DFT results

SnSi4O9 (C2), at 1.5 GPa | HSE06 | V/N 11 Å³ per atom
Al4CuNiCo2 (Pmm2) | EAM (force field) | V/N 13 Å³ per atom
CdAg4La5 (P4/mmm), (001) biaxial strain, ε = +1% | r2SCAN | V/N 28 Å³ per atom
Al5FeTi4 (P4/mmm) | PET-OMat-S (machine-learned potential) | V/N 15 Å³ per atom